Simulation summary

Co$_{2}$Cr$_{2}$O$_{8}$Sr [R-3] was studied in PBE+U, where its lattice parameter along the a axis equals 5.052 Å and its unit-cell edge length c equals 21.61 Å.
Sb$_{2}$Se$_{2}$Te [R-3m] was studied in PBE+D3(BJ), where its lattice parameter along the a axis equals 4.109 Å, its unit-cell edge length c equals 28.58 Å, its density equals 6.307 g/cm3, its mean nearest-neighbor separation equals 2.880 Å, its shortest Te nearest-neighbour distance equals 3.132 Å and its d$_{max}$ from Te to its first coordination shell equals 3.132 Å. In experiments on it, a = 4.105 Å (tetradymite type).
double perovskite AgAsCl$_{6}$Cs$_{2}$ [Fm-3m] was studied in DFT (PBE), where its lattice parameter along the a axis equals 10.56 Å, its density equals 3.728 g/cm3, its mean nearest-neighbor separation equals 2.795 Å, its shortest Cs nearest-neighbour distance equals 3.736 Å and its d$_{max}$ from Cs to its first coordination shell equals 3.736 Å.
AlAsAuI [R3m] was studied in DFT (PBE), where its lattice parameter along the a axis equals 4.181 Å, its unit-cell edge length c equals 22.54 Å, its density equals 6.216 g/cm3, its mean nearest-neighbor separation equals 2.508 Å, its shortest Au nearest-neighbour distance equals 2.417 Å and its d$_{max}$ from Au to its first coordination shell equals 2.417 Å.
Within DFT (PBEsol), Al$_{4}$GaInP$_{6}$ [C222] (uniaxially strained by -0.75% along [010]) is found to have a lattice parameter along the a axis of 5.552 Å, a b of 16.41 Å, a unit-cell edge length c of 5.552 Å, a density of 3.139 g/cm3, a mean nearest-neighbor separation of 2.376 Å and a shortest In nearest-neighbour distance of 2.513 Å.
Within DFT (PBEsol), C$_{4}$NbZr$_{3}$ [R-3m] (+1% equibiaxial strain in (0001)) is found to have a lattice parameter along the a axis of 3.292 Å, a unit-cell edge length c of 31.79 Å, a density of 6.922 g/cm3, a mean nearest-neighbor separation of 2.305 Å, a shortest Nb nearest-neighbour distance of 2.267 Å and a d$_{max}$ from Nb to its first coordination shell of 2.267 Å.
Within r2SCAN meta-GGA, BaO$_{6}$PbSn$_{2}$ [P4/mmm] (uniaxially strained by +0.8% along [110]) is found to have a lattice parameter along the a axis of 4.122 Å, a unit-cell edge length c of 8.196 Å, a density of 8.086 g/cm3, a mean nearest-neighbor separation of 2.219 Å, a shortest O nearest-neighbour distance of 2.029 Å and a d$_{max}$ from O to its first coordination shell of 2.068 Å.
I$_{7}$SeTa$_{3}$ [P6$_{3}$mc] (4 GPa) was studied in PBE+D3(BJ), where its lattice parameter along the a axis equals 7.370 Å, its unit-cell edge length c equals 12.77 Å, its density equals 8.347 g/cm3, its mean nearest-neighbor separation equals 2.704 Å, its shortest Ta nearest-neighbour distance equals 2.528 Å and its d$_{max}$ from Ta to its first coordination shell equals 2.946 Å.
GaIn [Aem2] was studied in r2SCAN meta-GGA, where its lattice parameter along the a axis equals 9.713 Å, its b equals 4.922 Å, its unit-cell edge length c equals 8.041 Å, its density equals 6.377 g/cm3, its mean nearest-neighbor separation equals 2.685 Å and its shortest In nearest-neighbour distance equals 2.813 Å.
Within r2SCAN meta-GGA, CoGePt$_{3}$Si$_{3}$ [Pm] (-1% equibiaxial strain in (001)) is found to have a lattice parameter along the a axis of 5.408 Å, a b of 3.506 Å, a unit-cell edge length c of 6.043 Å, a density of 11.61 g/cm3, a mean nearest-neighbor separation of 2.361 Å and a shortest Si nearest-neighbour distance of 2.311 Å.
Within DFT (PBE), rutile GeO2 [P42/mnm] (-0.75% uniaxial strain along [110]) is found to have a lattice parameter along the a axis of 4.466 Å, a unit-cell edge length c of 2.916 Å, a density of 5.974 g/cm3, a mean nearest-neighbor separation of 1.902 Å, a shortest Ge nearest-neighbour distance of 1.899 Å and a d$_{max}$ from Ge to its first coordination shell of 1.943 Å. In experiments on unstrained GeO2 (C4 (rutile) type, P42/mnm), a = 4.4, c = 2.87 Å. In experiments on unstrained GeO2 (α, tetragonal, P42/mnm), the density is 6.239 g/cm³ (293 K).
Within DFT (PBE), magnesium metasilicate (MgSiO$_{3}$) [R32] is found to have a lattice parameter along the a axis of 4.895 Å, a unit-cell edge length c of 12.90 Å, a density of 3.736 g/cm3, a mean nearest-neighbor separation of 1.856 Å, a shortest Si nearest-neighbour distance of 1.824 Å and a d$_{max}$ from Si to its first coordination shell of 1.843 Å. Measurements on MgSiO3 (enstatite, Pbca) find a density of 3.2 g/cm³ (298 K).